| compound | symmetry | system | functional | remark | result |
|---|---|---|---|---|---|
| Ir | #225 | defect pair of titanium and off-center oxygen, each replacing one iridium atom,, cell with 108 lattice sites, actual separation 2.81 Å, nominal site separation 2.72 Å, 1 bridging host atom, O 3-fold coordinated to Ir | PBEsol on rescaled r²SCAN geometries | the same calculation in r2SCAN missed its lab check on indium's pairs in Cu and Ag; may include binding to the vacancy beside O; the interaction reaches far, so further shells and periodic images may matter | binding energy of the complex (positive if association is favoured) -0.052 eV |
| one Sb atom on free-standing pristine monolayer 1H-MoTe2 | - | - | RPBE on r²SCAN+rVV10 geometries | the same calculation in r2SCAN+rVV10 missed its lab check | E$_{bind}$ at the most favourable binding site, free-atom reference, positive when bound -0.02 eV; saddle-point energy for passing through, measured from the free-atom limit 3.07 eV |
| lone potassium atom on a free-standing one-layer 1T-SnS$_{2}$ membrane with two S vacancies, one in each face and as near each other as possible | - | - | HSE06+rVV10 on r²SCAN+rVV10 geometries | the same calculation in r2SCAN+rVV10 missed its lab check | E$_{bind}$ at the most favourable binding site, free-atom reference, positive when bound 2.68 eV; energy at the global minimum site vs. adatom on the pristine sheet -0.11 eV |
| single Nb atom on suspended single-layer 1T-ZrS$_{2}$ with one V_S in the top face | - | - | RPBE on r²SCAN+rVV10 geometries | the same calculation in r2SCAN+rVV10 missed its lab check | E$_{bind}$ at the most favourable binding site, free-atom reference, positive when bound 5.09 eV; saddle-point energy for passing through, measured from the free-atom limit -3.18 eV; energy at the global minimum site vs. adatom on the pristine sheet -0.17 eV; energy difference between the penetration transition state and an adatom on the pristine sheet, positive if the transition state is higher 1.74 eV |
| Al | #225 | complex of two ruthenium atoms replacing two aluminum atoms, supercell of 108 sites, pair distance 3.12 Å, ideal sites 2.82 Å apart, 4 shared host neighbours | PBEsol on rescaled r²SCAN geometries | the same calculation in r2SCAN missed its lab check on indium's pairs in Cu and Ag; takes r2SCAN's k-mesh correction, which is too large for this functional; the interaction reaches far, so further shells and periodic images may matter; may not be converged with the k-mesh | binding energy of the complex (positive if association is favoured) 0.199 eV |
| single Cu atom on free-standing monolayer 1H-MoTe$_{2}$ with a single Mo vacancy | - | - | r²SCAN+rVV10 | this method missed its lab check | E$_{bind}$ at the most favourable binding site, free-atom reference, positive when bound 4.69 eV; energy at the most stable site relative to bulk Cu -0.56 eV; energy at the global minimum site vs. adatom on the pristine sheet -2.94 eV |
| one Sr atom on a perfect, vacancy-free 1T-TiS$_{2}$ ML sheet (freestanding) | - | - | r²SCAN+rVV10 | this method missed its lab check | E$_{bind}$ at the most favourable binding site, free-atom reference, positive when bound 4.99 eV; saddle-point energy for passing through, measured from the free-atom limit 0.25 eV; energy at the most stable site relative to bulk Sr -3.01 eV; E$_{f}$ of the penetration transition state (μ_Sr = bulk Sr) 2.23 eV |
| single Fe atom on defective monolayer h-BN (free-standing, 4-atom vacancy: one B and its three first neighbours) | - | - | rev-vdW-DF2 on r²SCAN+rVV10 geometries | the same calculation in r2SCAN+rVV10 missed its lab check | E$_{bind}$ at the most favourable binding site, free-atom reference, positive when bound 2.81 eV; energy at the global minimum site vs. adatom on the pristine sheet -2.52 eV |